Computed values

Compound  Symmetry  Functional  Result
Ti5Nb2  C2/c, #15  DFT-r2SCAN  computed band gap Eg 0.00 eV
Co2Ni9Ga  P4/mmm, #123  DFT-r2SCAN  average Co Bader charge 0.24 e; average Ni Bader charge -0.10 e; average Ga Bader charge 0.43 e
La3Ni7Pd2  R-3m, #166  DFT-r2SCAN  main component Vzz of the EFG tensor at Pd -9.20 ×10²¹ V/m²; asymmetry parameter η of the Pd EFG tensor 0.00; Pd NQCC (absolute value) 147 MHz; Pd NQR frequency ν_NQR (highest line) 44.1 MHz
La8GeP3Te4  R-3m, #166  r2SCAN+rVV10  n(La 5d) per atom summed over filled states 2.0; n(La 4f) per atom summed over filled states 0.2; lanthanum 4f band centre (filled states only, Fermi level at zero) -2.18 eV; n(Ge 4s) per atom summed over filled states 1.3; germanium 4s band centre (filled states only, Fermi level at zero) -7.69 eV; n(Ge 4p) per atom summed over filled states 3.0
RbPtTeO6  P312, #149  DFT-r2SCAN  n(Rb 4p) per atom summed over filled states 6.0; rubidium 4p band centre (filled states only, Fermi level at zero) -8.64 eV; n(Pt 5d) per atom summed over filled states 7.3; platinum 5d band centre (filled states only, Fermi level at zero) -4.39 eV; n(Te 5s) per atom summed over filled states 0.8; tellurium 5s band centre (filled states only, Fermi level at zero) -9.82 eV
C12H14N2O  P21  r2SCAN+rVV10  avg. Bader vol. (C) 10.0 Å^3; avg. Bader vol. (H) 6.2 Å^3; avg. Bader vol. (O) 16.8 Å^3; avg. Bader vol. (N) 13.3 Å^3
TlMnGe2Cl8  P-1, #2  r2SCAN+U+rVV10  computed lowest direct bandgap 0.75 eV; computed Eg (with SOC) 0.74 eV
CsNpTiS4  P-1, #2  r2SCAN+rVV10 shifted to the HSE06 gap  principal refractive index at 589 nm (axis inclined 30° to c) 2.31; refractive index n at 30° from [010] (λ = 589 nm) 2.55; RI at 589 nm (vibration direction 14° from a) 2.70